rhombohedral antimony telluride (R-3m), tetradymite structure, [0001] tension, transverse and shear stresses relaxed | r2SCAN+rVV10 (remark: not checked against measurements) | nominal tensile strain at the stress maximum 8.8 %
tetragonal silica (P4_12_12), low cristobalite, [100] uniaxial tensile loading, transverse and shear stresses relaxed | RPBE (remark: not checked against measurements; the crystal gives way abruptly) | nominal tensile strain at the stress maximum 33.8 %
Si3N4 (P31c), α-Si3N4-type structure, in tension along [0001], other stresses relaxed | r2SCAN meta-GGA (remark: not checked against measurements) | nominal tensile strain at the stress maximum 25 %
hexagonal osmium (P6_3/mmc), under uniaxial tension along [10-10], all other stress components relaxed | RPBE (remark: not checked against measurements; in r2SCAN an instability sets in before the peak) | nominal tensile strain at the stress maximum 16.2 %
hexagonal tantalum nitride (P-6m2), WC prototype, [2-1-13] tensile loading, all other stresses zero | DFT (PBEsol) (remark: not checked against measurements; in r2SCAN an instability sets in before the peak) | nominal tensile strain at the stress maximum 17.5 %
Pt (Fm-3m), in tension along [100], other stresses relaxed | DFT (PBEsol) (remark: not checked against measurements; sensitive to the electronic smearing; in r2SCAN an instability sets in before the peak) | nominal tensile strain at the stress maximum 32.5 %
hexagonal silicon (P6_3/mmc), hexagonal-diamond structure, in tension along [2-1-10], other stresses relaxed | DFT (PBEsol) (remark: not checked against measurements) | nominal tensile strain at the stress maximum 19.1 %
Ti5Si3 (P63/mcm), Mn5Si3-type structure, in tension along [2-1-10], other stresses relaxed | r2SCAN meta-GGA (remark: not checked against measurements; run without spin, though a magnetic state lies lower at the highest stress) | nominal tensile strain at the stress maximum 20 %
hexagonal palladium silicide (P-62m), Fe2P prototype, [10-10] tensile loading, all other stresses zero | DFT (PBEsol) (remark: not checked against measurements; in r2SCAN an instability sets in before the peak) | nominal tensile strain at the stress maximum 52.5 %
Ru (Fm-3m), in tension along [221], other stresses relaxed | DFT (PBEsol) (remark: not checked against measurements; in r2SCAN an instability sets in before the peak) | nominal tensile strain at the stress maximum 15 %
cubic CuBe (Pm-3m), under uniaxial tension along [111], all other stress components relaxed | r2SCAN meta-GGA (remark: not checked against measurements; in r2SCAN an instability sets in before the peak) | nominal tensile strain at the stress maximum 25 %
ZrC (Fm-3m), in tension along [111], other stresses relaxed | DFT (PBEsol) (remark: not checked against measurements; in r2SCAN an instability sets in before the peak) | nominal tensile strain at the stress maximum 35 %
cubic aluminum arsenide (F-43m), under uniaxial tension along [211], all other stress components relaxed | RPBE (remark: not checked against measurements) | nominal tensile strain at the stress maximum 18.8 %
cubic niobium carbide (Fm-3m), under uniaxial tension along [110], all other stress components relaxed | r2SCAN meta-GGA (remark: not checked against measurements; in r2SCAN an instability sets in before the peak) | nominal tensile strain at the stress maximum 40 %